First-principles data

We ran transition-state theory on optB88-vdW//r2SCAN+rVV10 on the reaction O-H* + Ru(EtCp)2 → O-Ru(EtCp)* + EtCpH (Ru(EtCp)2 = bis(ethylcyclopentadienyl)ruthenium) at a full inhibitor layer of (tert-butyl)(dimethylamino)dimethylsilane (bound by SiMe2(tBu)(NMe2) + H* → SiC6H15* + C2H7N; 2.1 per nm²) on amorphous SiO2 with 4.1 OH per nm² (1.45 nm² cell, gas at 10 Pa) (remark: not checked against measurements; an unconfirmed saddle; one patch of a glass that a learned potential made; the separated products may be too high; the slab has a lower form; with estimated vibrations) and found that its log10 of net reaction events per site per second at 150 °C, disregarding competing reactions is -18.0, its log10 of net reaction events per site per second at 250 °C, disregarding competing reactions is -15.2 and its log10 of net reaction events per site per second at 350 °C, disregarding competing reactions is -13.2. When the reaction C8H20NSi* + H2 → SiMe2(nBu)(NMe2) + H* at a full inhibitor layer of butyl(dimethylamino)dimethylsilane (bound by SiMe2(nBu)(NMe2) → SiC8H20N* + ½ H2; 2.0 per nm²) on bare Mo(110) surface (cell footprint 1.54 nm², gas pressure set to 10 Pa) is calculated with transition-state theory on optB88-vdW//r2SCAN+rVV10 (remark: r2SCAN+rVV10 missed its lab check on layers' densities and losses; a barrierless path may exist; a higher saddle may lie on the way; the loss may only thin the layer), the log10 of net reaction events per site per second at 150 °C, disregarding competing reactions is -3.7, the log10 of net reaction events per site per second at 250 °C, disregarding competing reactions is 0.0, the log10 of net reaction events per site per second at 350 °C, disregarding competing reactions is 1.7 and the log10 of net reaction events per site per second at 450 °C, disregarding competing reactions is 1.9. We ran transition-state theory on HSE06-D3(BJ)//r2SCAN+rVV10 on the reaction O-H* + MoF6 → O-MoF5* + HF on Si0.5Ge0.5(100) with OH on each dimer's Si and H on its Ge, on alternate sides of the row (cell footprint 1.22 nm², gas pressure set to 10 Pa) (remark: r2SCAN+rVV10 missed its lab check on sticking probabilities; an electron probably moves on adsorption; its electronic state is in doubt; one random arrangement of the alloy) and found that its log10 of net reaction events per site per second at 150 °C, disregarding competing reactions is 3.7, its log10 of net reaction events per site per second at 250 °C, disregarding competing reactions is 3.3, its log10 of net reaction events per site per second at 350 °C, disregarding competing reactions is 2.7 and its log10 of net reaction events per site per second at 450 °C, disregarding competing reactions is 2.3. When the reaction Mo(CO)6 → Mo(CO)5* + CO on bare a-HfO2 (cell footprint 1.19 nm², gas pressure set to 10 Pa) is calculated with transition-state theory on HSE06-D3(BJ)//r2SCAN+rVV10 (remark: r2SCAN+rVV10 missed its lab check on sticking probabilities; one patch of a glass that a learned potential made), the log10 of net reaction events per site per second at 150 °C, disregarding competing reactions is 0.8, the log10 of net reaction events per site per second at 250 °C, disregarding competing reactions is 0.6, the log10 of net reaction events per site per second at 350 °C, disregarding competing reactions is 0.4 and the log10 of net reaction events per site per second at 450 °C, disregarding competing reactions is 0.2. We ran transition-state theory on rev-vdW-DF2//r2SCAN+rVV10 on the reaction [C3H3N2]* + Ru(tmm)(CO)3 → [C3H3N2]Ru(tmm)(CO)2* + CO (Ru(tmm)(CO)3 = tricarbonyl(trimethylenemethane)ruthenium) at a full inhibitor layer of imidazole (bound by imidazole → C3H3N2* + ½ H2; 3.9 per nm²), less one molecule per cell, on pristine (100) surface of TiN (cell footprint 1.78 nm², gas pressure set to 10 Pa) (remark: not checked against measurements; an unconfirmed saddle; with estimated vibrations) and found that its log10 of net reaction events per site per second at 150 °C, disregarding competing reactions is -5.2, its log10 of net reaction events per site per second at 250 °C, disregarding competing reactions is -4.7 and its log10 of net reaction events per site per second at 350 °C, disregarding competing reactions is -4.3. We ran transition-state theory on rev-vdW-DF2//r2SCAN+rVV10 on the reaction C11H26NSi* → C8H17* + C3H9NSi* at a full inhibitor layer of (dimethylamino)dimethyl(octyl)silane (bound by SiMe2(nOct)(NMe2) → SiC11H26N* + CH3*; 1.3 per nm²) on bare W(110) (1.48 nm² cell) (remark: r2SCAN+rVV10 missed its lab check on layers' densities and losses; an unconfirmed saddle; faster ways of decomposing weren't searched; the product can fall back, so it assumes a further step that takes 1 s; the products may lie far above their lowest places; the saddle may be that of another motion; with estimated vibrations) and found that its log10 of net reaction events per site per second at 150 °C, disregarding competing reactions is 1.0, its log10 of net reaction events per site per second at 250 °C, disregarding competing reactions is 0.8, its log10 of net reaction events per site per second at 350 °C, disregarding competing reactions is 0.7 and its log10 of net reaction events per site per second at 450 °C, disregarding competing reactions is 0.6. When the reaction Ru(EtCp)2 → C14H17Ru* + H* (by C-H scission, on the surface's metal atoms; Ru(EtCp)2 = bis(ethylcyclopentadienyl)ruthenium) at a full inhibitor layer of butanethiol (bound by BuSH → C4H9S* + ½ H2; 5.7 per nm²), less one molecule per cell, on Ru(0001) with a (2×2) overlayer of 0.25 ML O in hcp hollow sites (cell footprint 1.76 nm², gas pressure set to 10 Pa) is calculated with transition-state theory on optB88-vdW//r2SCAN+rVV10 (remark: not checked against measurements; an unconfirmed saddle; assumes that the H is carried off; the reference layer relaxed to a lower form; with estimated vibrations), the log10 of net reaction events per site per second at 150 °C, disregarding competing reactions is -13.0, the log10 of net reaction events per site per second at 250 °C, disregarding competing reactions is -10.7 and the log10 of net reaction events per site per second at 350 °C, disregarding competing reactions is -9.0. When the reaction [C4H10O3P]* + Ru(tmm)(CO)3 → [C4H10O3P]Ru(tmm)(CO)2* + CO (Ru(tmm)(CO)3 = tricarbonyl(trimethylenemethane)ruthenium) at a full inhibitor layer of butylphosphonic acid (bound by BuPO3H2 + OH* → PC4H10O3* + H2O; 3.4 per nm²), less one molecule per cell, on amorphous MoO3 with 4.1 OH/nm² (model of the native oxide on Mo) (cell footprint 1.46 nm², gas pressure set to 10 Pa) is calculated with transition-state theory on optB88-vdW//r2SCAN+rVV10 (remark: not checked against measurements; a structure isn't fully relaxed; from a constrained structure, not a true saddle; its electronic state is in doubt; may be too low, as electrons probably enter the slab's coarsely sampled conduction band; one patch of a glass that a learned potential made; the reference layer relaxed to a lower form; with estimated vibrations), the log10 of net reaction events per site per second at 150 °C, disregarding competing reactions is -13.0, the log10 of net reaction events per site per second at 250 °C, disregarding competing reactions is -10.6 and the log10 of net reaction events per site per second at 350 °C, disregarding competing reactions is -9.0. When the reaction [C6H6N]* + MoCl5 → Cl* + [C6H6N]MoCl4 at a full inhibitor layer of aniline (bound by aniline + OH* → C6H6N* + H2O; 3.8 per nm²) on disordered RuO2 layer on Ru(0001), with 3.8 OH per nm² (a model of ruthenium's native oxide) (cell footprint 1.57 nm², gas pressure set to 10 Pa) is calculated with transition-state theory on rev-vdW-DF2//r2SCAN+rVV10 (remark: not checked against measurements; a structure isn't fully relaxed; from a constrained structure, not a true saddle; its electronic state is in doubt; one patch of a glass that a learned potential made; the adsorbed precursor is ionized, so this holds only at about one per cell; with estimated vibrations), the log10 of net reaction events per site per second at 250 °C, disregarding competing reactions is -5.8, the log10 of net reaction events per site per second at 400 °C, disregarding competing reactions is -4.9 and the log10 of net reaction events per site per second at 550 °C, disregarding competing reactions is -4.4. When the reaction Ru(EtCp)2 → Ru(EtCp)* + EtCp* (Ru(EtCp)2 = bis(ethylcyclopentadienyl)ruthenium) at a full inhibitor layer of aniline (bound by aniline → C6H6N* + H*; 2.7 per nm²), less one molecule per cell, on bare a-Al2O3 (cell footprint 1.11 nm², gas pressure set to 10 Pa) is calculated with transition-state theory on optB88-vdW//r2SCAN+rVV10 (remark: not checked against measurements; an unconfirmed saddle; crowded by its periodic images; one patch of a glass that a learned potential made; the product can fall back, so it assumes a further step that takes 1 s; with estimated vibrations), the log10 of net reaction events per site per second at 150 °C, disregarding competing reactions is -41.6, the log10 of net reaction events per site per second at 250 °C, disregarding competing reactions is -33.6 and the log10 of net reaction events per site per second at 350 °C, disregarding competing reactions is -29.6. When the reaction O-H* + Hf(NMe2)4 → O-Hf(NMe2)3* + HNMe2 (Hf(NMe2)4 = tetrakis(dimethylamido)hafnium) at a full inhibitor layer of butylphosphonic acid (bound by BuPO3H2 → PC4H10O3* + H*; 2.8 per nm²) on wurtzite CoO(0001) with 5.7 bridging OH per nm² (a model of cobalt's native oxide) (1.40 nm² cell, gas at 10 Pa) is calculated with transition-state theory on r2SCAN+rVV10 (remark: not checked against measurements; a product has no bond to the surface, and might desorb; a surface atom is drawn up, over an unknown barrier; an unconfirmed saddle; other bonds change too; the true top may be higher; with estimated vibrations), the log10 of net reaction events per site per second at 150 °C, disregarding competing reactions is 4.1, the log10 of net reaction events per site per second at 250 °C, disregarding competing reactions is 3.1 and the log10 of net reaction events per site per second at 350 °C, disregarding competing reactions is 1.8. We ran transition-state theory on rev-vdW-DF2//r2SCAN+rVV10 on the reaction SiH2(NEt2)2 → C8H21N2Si* + H* (by C-H scission; SiH2(NEt2)2 = bis(diethylamino)silane) at a full inhibitor layer of butanethiol (bound by BuSH → C4H9S* + ½ H2; 6.1 per nm²) on bare Cu(111) surface (cell footprint 1.48 nm², gas pressure set to 10 Pa) (remark: not checked against measurements; a surface atom is drawn up, over an unknown barrier; from a constrained structure, not a true saddle; the final products' energy is unknown; with estimated vibrations) and found that its log10 of net reaction events per site per second at 150 °C, disregarding competing reactions is -37.3, its log10 of net reaction events per site per second at 250 °C, disregarding competing reactions is -30.7 and its log10 of net reaction events per site per second at 350 °C, disregarding competing reactions is -26.2. When the reaction [C2H4S2]H* + Hf(NMe2)4 → [C2H4S2]Hf(NMe2)3* + HNMe2 (Hf(NMe2)4 = tetrakis(dimethylamido)hafnium) at a full inhibitor layer of 1,2-ethanedithiol (bound by ethanedithiol + NH2* → C2H5S2* + NH3; 3.4 per nm²) on amorphous Si3N4 with 4.3 NH2 and 4.3 NH per 100 Å² of surface (cell footprint 1.16 nm², gas pressure set to 10 Pa) is calculated with transition-state theory on r2SCAN+rVV10 (remark: not checked against measurements; its edge-sharing tetrahedra may be unusually reactive; one patch of a glass that a learned potential made; the reference layer relaxed to a lower form; the slab has a lower form; the top may be a constrained point on the way into the layer; with estimated vibrations), the log10 of net reaction events per site per second at 150 °C, disregarding competing reactions is 4.0, the log10 of net reaction events per site per second at 250 °C, disregarding competing reactions is 3.0 and the log10 of net reaction events per site per second at 350 °C, disregarding competing reactions is 2.0. When the reaction Ge-H* + MoOCl4 → Ge-MoOCl3* + HCl on H-capped germanium (100)-(2×1) surface, one H on each atom of the dimers (cell footprint 1.28 nm², gas pressure set to 10 Pa) is calculated with transition-state theory on r2SCAN+rVV10 (remark: this method missed its lab check on sticking probabilities; an electron probably moves on adsorption; the path was followed in a higher electronic state; with estimated vibrations), the log10 of net reaction events per site per second at 150 °C, disregarding competing reactions is -0.7, the log10 of net reaction events per site per second at 250 °C, disregarding competing reactions is -0.6, the log10 of net reaction events per site per second at 350 °C, disregarding competing reactions is -0.5 and the log10 of net reaction events per site per second at 450 °C, disregarding competing reactions is -0.4.